crystal & symmetry & case & functional & result \\
\hline
Fe2RbP2 & I4/mmm & NM calculation & r²SCAN & calculated density 4.51 g cm⁻³; E_coh 3.76 eV/atom; DOS at EF 0.726 per eV per atom \\
CdYCaNaF8 & Pmmm & - & r²SCAN & modulus of elasticity in shear 40 GPa; Young's modulus of elasticity 104 GPa \\